optB88-vdW//rev-vdW-DF2 gives CH3 adsorbed on the CO-precovered Al-terminated RuAl(100) surface (11.2 CO/nm²) (simulation cell of 1.07 nm² in the surface plane) (remark: the same calculation in rev-vdW-DF2 missed its lab check on clean surfaces; the layer rearranges into a higher form than its reference, and a lower one may exist) a binding energy to the surface (negative if bound) of -0.98 eV and an adsorption energy difference from the bare surface (positive if weaker) of 1.41 eV.